HSE06 run on orthorhombic Ga2AlNAs2 in Imm2, orthorhombic, (010) face, 5.7 Å thick (remark: doubtful: the step to a band edge, which was taken from another method's bands, may not hold here) finished: calculated band gap = 0.00 eV